formula & symmetry & case & theory & remark & result \\
\hline
Mo & Im-3m & under a constant hydrostatic pressure of 4 GPa, in tension along [100], other stresses relaxed, stress and strain counted from the hydrostatic state & DFT-r2SCAN & - & distance between the Mo-Mo neighbours that the load stretches most (at 12.5% tensile strain) 3.528 Å; distance between the Mo-Mo neighbours that the load stretches most (at 15% tensile strain) 3.607 Å \\
amorphous In-Ga-Zn oxide (In:Ga:Zn = 1:3:6) & - & O atom (bonded to 2 In, 1 Ga and 1 Zn; 2.81 Å from the defect) at interstitial H (charge -1; as H on metal; nearest metals Zn at 1.7 Å, In at 1.8 Å, In at 2.7 Å, Zn at 3.3 Å and In at 3.4 Å) & DFT-r2SCAN & such values missed their lab check; a learned potential made the glass; usually not the lowest form at this charge & quadrupole coupling C_Q of ¹⁷O -2.02 MHz; field-gradient asymmetry η 0.43 \\
bare W(110) & - & reaction HfCp2Cl2 → Hf(C5H5)2Cl* + Cl* (HfCp2Cl2 = dichlorobis(cyclopentadienyl)hafnium) at a full inhibitor layer of butanethiol (bound by BuSH → C4H9* + S* + ½ H2; 2.7 per nm²), less one molecule per cell,, 1.48 nm² cell, gas at 10 Pa & transition-state theory on optB88-vdW//r2SCAN+rVV10 & not checked against measurements; other bonds change too; the inhibitors move aside, over an unknown barrier; the product can fall back, so it assumes a further step that takes 1 s; with estimated vibrations & log10 of the net rate per site in s⁻¹, ignoring competing reactions (150 °C) -3.0; log10 of the net rate per site in s⁻¹, ignoring competing reactions (250 °C) -5.3; log10 of the net rate per site in s⁻¹, ignoring competing reactions (350 °C) -6.8 \\
Ge-doped monoclinic Hf$_{0.5}$Zr$_{0.5}$O$_{2}$ (P21/c) with 6.25% of cation sites substituted & - & lattice-matched to the polar phase's (001) plane under +1% biaxial strain, own minimum-energy orientation, cation disorder from a single Hf$_{15}$Zr$_{15}$Ge$_{2}$O$_{64}$ SQS & r2SCAN+rVV10 & - & volume per cation site 34.27 Å³; mean in-plane stress (positive if tensile) -2.6 GPa \\
H-covered Si(111) & - & reaction SiH4(g) + H* → SiH3* + H2(g) (exchange with a surface group; the molecule's Si atom gives one of its own H atoms to the leaving group, and takes the surface's) at a surface Si atom, in-plane supercell area 1.15 nm² & r2SCAN+rVV10 & - & length of the new Si-Si bond in the product 2.34 Å; length of the new Si-H bond in the product 1.49 Å \\
gaseous SBr & - & - & PBE0-D3(BJ) & - & S-Br distance (centre to ligand) 2.119 Å; intrinsic atomic orbital charge on the central S -0.05 e; Bader charge on the central S 0.03 e \\
an extra F atom in amorphous MoN & - & in one cell, at the highest saddle of the easiest endless path, with nearby atoms Mo 2.07, Mo 2.13, N 2.26, N 2.30, N 2.35, Mo 2.40, Mo 2.56 Å away, without zero-point energy & PBEsol on rescaled r2SCAN geometries & not checked against measurements; a most stable site has a host atom moved to another place, and a lower one may have been missed; for H in metallic glasses such barriers are mostly above the measured ones; a learned potential made the glass & activation energy of diffusion 1.98 eV \\
step in which adsorbed AlH(CH$_{3}$)$_{2}$Cl and adsorbed ScCl$_{2}$ react to give adsorbed Al(CH$_{3}$)$_{2}$Cl and adsorbed ScHCl$_{2}$ on Al/Sc-terminated Al$_{3}$Sc(111) & - & - & r2SCAN+rVV10//rev-vdW-DF2 & this method puts whole depositions too far uphill & reaction energy (each species adsorbed separately) -0.12 eV \\
polar orthorhombic (Pca21) HfO$_{2}$ with Nb on 3.12% of the cation sites and N on 1.56% of the anion sites & - & cell and ions relaxed to zero stress, single Hf$_{31}$NbO$_{63}$N SQS cell & DFT-HSE06 & not checked against measurements & mean optical permittivity 4.51 \\
alpha-Al$_{2}$O$_{3}$ & - & $\mathrm{V_{Al}}$ defect, 0 charge state, S = 3/2, symmetry close to C3 & DFT-HSE06 & the ground state is unsure & net spin on all the Al atoms -0.04 electrons; net spin on all the O atoms 3.04 electrons \\
excess Ir atom in non-crystalline Ta$_{75}$Si$_{25}$ & - & largest interstitial voids as initial sites, relaxed, arithmetic mean over sites & DFT-r2SCAN & this method missed its lab check; a learned potential made the glass; single hops understate the barrier to diffusion & barrier of the easiest single hop 1.18 eV; solution energy at the easiest hop's saddle (against bulk Ir) 0.99 eV \\
AlN(10$\bar{1}$0) fully covered with Al-NH$_{2}$ and N-H groups (one NH$_{2}$ per top Al, one H per top N) & - & C atom (in C9H24HfN3; bonded to 2 H, N and C; one of 3 alike) of the adsorbed product of the step N-H* + Hf(NEtMe)4 → N-Hf(NEtMe)3* + HNEtMe, surface coverage 1.08 nm⁻² & HSE06 ΔSCF on r2SCAN+rVV10 geometries & not checked against measurements; the product may have lower forms & core-level C 1s binding-energy shift (relative to C bonded to 2 H, N and C in gaseous Hf(NEtMe)4) -1.59 eV \\
gaseous SnF4(OH2) & - & name: aquatetrafluorotin & r2SCAN-D4//ωB97X-D3(BJ) & not checked against measurements & vertical ionization energy 12.74 eV; vertical electron affinity 0.86 eV; adiabatic electron affinity (the anion is in loosely held pieces) 2.30 eV; anion vertical detachment energy (the anion is in loosely held pieces) 4.43 eV \\
the gas-phase dissociative ionization e⁻ + CFBr2I → CFBr2 + I⁺ + 2 e⁻ & - & - & r2SCAN-D4//ωB97X-D3(BJ) & - & thermochemical threshold energy at 0 K 12.08 eV \\
monoclinic HfO2(001) on amorphous SiO2 & - & O atom (bonded to 1 H at 0.98 Å and 3 Hf at 2.13 to 2.55 Å; bonded to the added H; 3.1 Å into the monoclinic HfO2 from the interface) at an O vacancy with added 2 H (charge +4; 1.6 Å into the monoclinic HfO2 from the interface) in a stack & r2SCAN ΔSCF on HSE06 geometries & atoms' shifts narrowly missed their lab check; one small model of the interface; the passivant doesn't stay bonded at the defect & core-level O 1s binding-energy shift (relative to the mean line inside the monoclinic HfO2 without the defect) 3.50 eV \\
gas-phase SiH$_{2}$Cl$_{2}$ activation by CuCl through oxidative addition to yield Cu(SiH$_{2}$Cl)Cl$_{2}$ & - & - & ωB97M-V//ωB97X-D3(BJ) & this method missed its lab check on activation energies & activation enthalpy at 298 K (from separated reactants, triplet path) 252.4 kJ/mol \\